formula & symmetry & theory & mean Bader basin volume V_Bader of Li [Å³] & mean Bader basin volume V_Bader of Yb [Å³] & mean Bader basin volume V_Bader of C [Å³] & mean Bader basin volume V_Bader of N [Å³] \\
\hline
LiYbC2N4 & Pbcn, No. 60 & r2SCAN & 3.6 & 12.8 & 6.7 & 17.7 \\